Computed values

formula	symmetry	method	result	lab value
Be2 La1 Pt3	P6/mmm	DFT (r2SCAN)	crystallographic density D_x 13.14 g/cm^3; decomposition energy (negative if stable) -39 meV per atom; cohesive energy of the solid 5.78 eV atom⁻¹; N(E_F) 0.30 per eV per atom	-
LaNb3O9	P-3c1	DFT (r2SCAN)	crystallographic density D_x 5.16 g/cm^3; cohesive energy of the solid 6.84 eV atom⁻¹	-
Ge1 Hf3	I-4	DFT-PBEsol	crystallographic density D_x 12.76 g/cm^3; decomposition energy (negative if stable) 29 meV per atom; N(E_F) 0.99 per eV per atom	-
barium monogermanide	Cmcm	r2SCAN+rVV10	crystallographic density D_x 5.38 g/cm^3; decomposition energy (negative if stable) -34 meV per atom; cohesive energy of the solid 3.89 eV atom⁻¹; N(E_F) 0.24 per eV per atom	-
AlAsO4	Cmmm	DFT (r2SCAN)	crystallographic density D_x 5.13 g/cm^3; cohesive energy of the solid 5.14 eV atom⁻¹	AlAsO4 (alarsite, P3121): density = 3.32 g/cm³
Mo25 Re3	Amm2	DFT (r2SCAN)	crystallographic density D_x 11.28 g/cm^3; decomposition energy (negative if stable) 24 meV per atom; cohesive energy of the solid 5.81 eV atom⁻¹; N(E_F) 0.60 per eV per atom	-
CaYNiGa3	I-4m2	DFT (r2SCAN)	crystallographic density D_x 5.38 g/cm^3; decomposition energy (negative if stable) 14 meV per atom; cohesive energy of the solid 3.87 eV atom⁻¹; N(E_F) 0.52 per eV per atom	-
Be1 Er2 Pd6	Fm-3m	DFT (r2SCAN)	crystallographic density D_x 11.33 g/cm^3; decomposition energy (negative if stable) -68 meV per atom; N(E_F) 0.27 per eV per atom	-
SrCu3Al2	Cmmm	DFT (r2SCAN)	crystallographic density D_x 5.37 g/cm^3; decomposition energy (negative if stable) 75 meV per atom; cohesive energy of the solid 3.67 eV atom⁻¹; N(E_F) 0.44 per eV per atom	-
Co13 Mn6	R-3	DFT (r2SCAN)	crystallographic density D_x 8.23 g/cm^3; decomposition energy (negative if stable) 3 meV per atom; cohesive energy of the solid 4.39 eV atom⁻¹; N(E_F) 0.31 per eV per atom	-
dolomite-type CaSn(BO3)2	-	DFT (r2SCAN)	crystallographic density D_x 4.17 g/cm^3; cohesive energy of the solid 6.11 eV atom⁻¹	density = 4.2 g/cm³ (nordenskiöldine, dolomite type, natural mineral)
Cu1 Ga2 Mg1	Pnma	DFT (r2SCAN)	crystallographic density D_x 5.82 g/cm^3; decomposition energy (negative if stable) 50 meV per atom; cohesive energy of the solid 2.96 eV atom⁻¹; N(E_F) 0.25 per eV per atom	-
Hg2 Mg1 Se4 Zn1	I-42m	r2SCAN+rVV10	crystallographic density D_x 6.33 g/cm^3; decomposition energy (negative if stable) 33 meV per atom; cohesive energy of the solid 2.64 eV atom⁻¹	-
I3 In1 Sn1	R-3	r2SCAN+rVV10	crystallographic density D_x 4.73 g/cm^3; decomposition energy (negative if stable) 54 meV per atom; cohesive energy of the solid 2.56 eV atom⁻¹	-
Ba1 O11 Ta4	P6322	DFT (r2SCAN)	crystallographic density D_x 8.00 g/cm^3; decomposition energy (negative if stable) 12 meV per atom; cohesive energy of the solid 7.26 eV atom⁻¹	-
CoCu2GaSb2	I212121	r2SCAN+rVV10	crystallographic density D_x 8.12 g/cm^3; decomposition energy (negative if stable) 165 meV per atom; cohesive energy of the solid 3.62 eV atom⁻¹; N(E_F) 0.48 per eV per atom	-
B4 C4 Ca1 Li2	P2/c	r2SCAN+rVV10	crystallographic density D_x 2.38 g/cm^3; decomposition energy (negative if stable) 37 meV per atom; cohesive energy of the solid 6.00 eV atom⁻¹	-
Ge6 Pd20 Sc3	Fm-3m	DFT (r2SCAN)	crystallographic density D_x 9.70 g/cm^3; decomposition energy (negative if stable) 72 meV per atom; cohesive energy of the solid 4.66 eV atom⁻¹; N(E_F) 0.41 per eV per atom	-
NiThO3	Pnma	r2SCAN+U	crystallographic density D_x 9.26 g/cm^3; decomposition energy (negative if stable) 102 meV per atom	-
Cd1 Zn3	P63/mmc	r2SCAN+rVV10	crystallographic density D_x 7.80 g/cm^3; decomposition energy (negative if stable) 74 meV per atom; cohesive energy of the solid 1.52 eV atom⁻¹; N(E_F) 0.22 per eV per atom	-
Cu1 K1 O12 U2 V2	P21/c	DFT (r2SCAN)	crystallographic density D_x 4.43 g/cm^3; cohesive energy of the solid 5.98 eV atom⁻¹	-
Cl6 Cs1 Ni3 Si3 Y6	P-62m	r2SCAN+rVV10	crystallographic density D_x 3.77 g/cm^3; decomposition energy (negative if stable) -55 meV per atom; cohesive energy of the solid 5.06 eV atom⁻¹; N(E_F) 0.27 per eV per atom	-
Au1 Pd1 Pt1	P-3m1	DFT (r2SCAN)	crystallographic density D_x 17.38 g/cm^3; decomposition energy (negative if stable) 46 meV per atom; cohesive energy of the solid 4.40 eV atom⁻¹; N(E_F) 1.08 per eV per atom	-
Pt2 Ti1 Zn1	P4/mmm	DFT (r2SCAN)	crystallographic density D_x 14.02 g/cm^3; decomposition energy (negative if stable) 165 meV per atom; cohesive energy of the solid 5.12 eV atom⁻¹; N(E_F) 0.50 per eV per atom	-